{"formula": "HfWTi3C5", "sg": "R3m", "case": "neutral Ti-on-Hf antisite, 40-atom cell, from the pure elements", "xc": "r²SCAN", "defect formation energy [eV]": 0.0}
{"formula": "Pd₂Te₃", "sg": "R-3m", "case": "neutral palladium interstitial (Pdᵢ), 35-atom cell", "xc": "HSE", "density of states within about 0.4 eV of the Fermi level [states/eV per atom]": 0.450}
{"formula": "InZrHf₂C", "sg": "P4/mmm", "case": "neutral hydrogen interstitial defect (Hᵢ), 30-atom cell", "xc": "HSE", "density of states within about 0.4 eV of the Fermi level [states/eV per atom]": 0.379}
{"formula": "OsK₂RbO₄", "sg": "I-4m2", "xc": "MACE-MPA-0+D3(BJ) (machine-learned potential)", "bulk modulus [GPa]": 43}
{"formula": "(100)-oriented CuHfSi₂ surface", "sg": "P4/nmm", "case": "5.5 Å film", "xc": "GGA-PBEsol", "density of states within about 0.2 eV of the Fermi level [states/eV per atom]": 0.565}
{"formula": "AuPd₆Fe₂", "sg": "Fmmm", "case": "neutral hydrogen interstitial defect (Hᵢ), 27-atom cell, from the pure elements", "xc": "BLYP", "remark": "doubtful: it includes the strain energy of another functional's geometry", "defect formation energy [eV]": 0.4}
{"formula": "MgSc₃O", "sg": "Pm-3m", "xc": "GGA-PBEsol", "volume [Å³/atom]": 18}
{"formula": "RhMnSi", "sg": "Pnma", "case": "iridium-for-rhodium substitution (Ir_Rh), 1 in 8", "xc": "GGA-PBEsol", "density of states within about 0.4 eV of the Fermi level [states/eV per atom]": 0.582, "spin polarisation near the Fermi level [%]": -26.12, "net spin moment of the cell [μB]": 26.64, "largest spin moment on one atom [μB]": 3.255}
{"formula": "SnInSr₂", "sg": "Fm-3m", "case": "neutral strontium monovacancy (V_Sr), 32-atom cell, from the pure elements", "xc": "GGA-PBEsol", "remark": "doubtful", "defect formation energy [eV]": 1.6}
{"formula": "Zr₄S₇Se", "sg": "Cm", "case": "isolated sheet, 3 layers", "xc": "r²SCAN", "ionization energy [eV]": 6.6}
{"formula": "SrCa2YSe4", "sg": "P2/m", "case": "neutral Y-on-Ca antisite (site 1 of 2), 32-atom cell", "xc": "MS-B86bl", "density of states within about 0.4 eV of the Fermi level [states/eV per atom]": 0.273}
{"formula": "(110)-oriented Al₂GeTe surface", "sg": "I-42d", "case": "6.3 Å film", "xc": "HSE", "calculated band gap [eV]": 0.4}